Calculated properties

According to DFT-HSE06, a defect pair of a Si substitutional on Hf and an Al substitutional on Hf in o-HfO2 in #29 (remark: shallow levels aren't counted) has a lowest stable charge of -3 e.